DFT results

CoRu3 (space group C2/m) was studied in r2SCAN meta-GGA, where its cell volume per atom equals 12.8 Å³/atom.
Na2CsAs (space group Fm-3m, No. 225) was studied in SCAN, where its cell volume per atom equals 28.5 Å³/atom.
Within AM05, SrRuIrSi2 (space group I-4m2) is found to have a cell volume per atom of 17.6 Å³/atom.
Within PET-OMAD-S+D3(BJ) (machine-learned potential), Zn3BeTe4 (space group I-42m, No. 121) ((001) plane strained biaxially by -1%) is found to have a cell volume per atom of 25.2 Å³/atom.